DFT results

Crystal  Symmetry  Case  Method  Result
VIrSi<sub>2</sub>  Pmc2<sub>1</sub>  -3% biaxial strain parallel to (001)  r²SCAN  longest distance from Si to its first shell of neighbours 2.662 Å; strain normal to the (001) plane 4.055 %
orthorhombic TiNiSi  Pnma  -  GGA-PBE  longest distance from Si to its first shell of neighbours 2.639 Å